Calculated properties

| compound | case | theory | remark | result |
|---|---|---|---|---|
| intermediate of Cl2-mediated oxidation of the Ga–As bond of Ga(OH)2(H2O)–AsH2, a cluster model of GaAs, in water | 3 further explicit waters, etchant at 1 mol/L, multistep oxidation; at this point: with the bond whole and no new group other than water on the metal after the oxidant has split | ωB97M-V/SMD//B3LYP-D4 | - | WBI(Ga–As_leaving) 0.58; net atomic charge of the gallium centre from intrinsic atomic orbitals 1.27 e; net atomic charge of the leaving As from IAO population analysis 0.62 e |
| charge-compensated La-doped tetragonal HfO2 (P42/nmc) with La on 12.5% of cation sites and vacancies on 3.12% of O sites | clamped to the polar phase's (111) plane at +2% biaxial strain, in its own lowest orientation, one quasi-random Hf28La4O62 cell | LDA | the same calculation in r2SCAN+rVV10 missed its lab check; the tetragonal cell is distorted, and is tetragonal only on average | E_rel (reference: monoclinic film) -60.6 meV per formula unit |
| Te at the Σ3 symmetric tilt boundary with (111) boundary plane and [1-10] tilt axis in fcc Cu | most stable site, one solute atom per 0.66 nm² | r2SCAN | - | distance from the Te solute to the nearest Cu atom 2.62 angstrom; Bader charge on the Te solute atom -0.15 e; Voronoi volume of the Te solute 12.9 Å^3 |
| reaction Mo((CH3)3CN)2(N(CH3)2)2* → Mo((CH3)3CN)2(N(CH3)2)* + N(CH3)2* on Mo(321) precovered with 5.4 CO per nm² | 1.67 nm² cell | RPBE//rev-vdW-DF2 | the barrier may be far too high, as the path may not begin at the reactant's lowest pose | Ea,app (from the gas-phase reactant) 2.44 eV; ΔΔE_TS (covered − clean, each vs. gas phase) 2.62 eV |